Calculated properties

HSE06 predicts that Mo2STe3 (P-6m2) (P3m1 order with 12% unlike pairs) (remark: doubtful: it includes the strain energy of another functional's geometry) has a configurational energy relative to the ordered P3m1 structure containing 22% unlike pairs of 11.86 meV per atom.